When Mg3SeO6 [R-3] is calculated with r2SCAN shifted to the HSE06 gap, the refractive index for 589 nm light polarised normal to the c axis is 1.79 and the refractive index n$_c$ at 589 nm is 1.78. We ran r2SCAN shifted to the HSE06 gap on CsIrO4 [I41/a] and found that its refractive index for 589 nm light polarised normal to the c axis is 2.04 and its refractive index n$_c$ at 589 nm is 2.03. When Cu3TeS3F [R3m] is calculated with r2SCAN shifted to the HSE06 gap, the refractive index for 589 nm light polarised normal to the c axis is 4.24 and the refractive index n$_c$ at 589 nm is 2.88. When Cs4US5 (cesium uranium sulfide) [No. 79] is calculated with r2SCAN+rVV10 shifted to the HSE06 gap, the refractive index for 589 nm light polarised normal to the c axis is 2.31 and the refractive index n$_c$ at 589 nm is 2.13. We ran r2SCAN shifted to the HSE06 gap on monoclinic NaPbVO$_5$ (sodium lead vanadium oxide) [#15] and found that its refractive index at 589 nm for light polarized almost perpendicular to the bc plane is 2.05, its index of refraction along b at a wavelength of 589 nm is 2.16 and its principal index of refraction at λ = 589 nm with vibration direction 9° from c is 2.20. When trigonal Li$_4$AgCl$_5$ (lithium silver chloride) [#156] is calculated with r2SCAN shifted to the HSE06 gap, the refractive index for 589 nm light polarised normal to the c axis is 1.65 and the refractive index n$_c$ at 589 nm is 1.67. We ran r2SCAN+rVV10 shifted to the HSE06 gap on monoclinic Ca$_2$ZnSbAs [#11] and found that its principal index of refraction at λ = 589 nm with vibration direction 5° from c is 3.79, its refractive index at 589 nm for light polarized almost perpendicular to the bc plane is 4.29 and its index of refraction along b at a wavelength of 589 nm is 4.54. We ran r2SCAN+rVV10 shifted to the HSE06 gap on monoclinic NaTlRuBr$_6$ (sodium thallium ruthenium bromide) [#5] and found that its refractive index at 589 nm in a direction 38° from the a axis is 2.21, its principal index of refraction at λ = 589 nm with vibration direction 40° from c is 2.48 and its index of refraction along b at a wavelength of 589 nm is 2.90.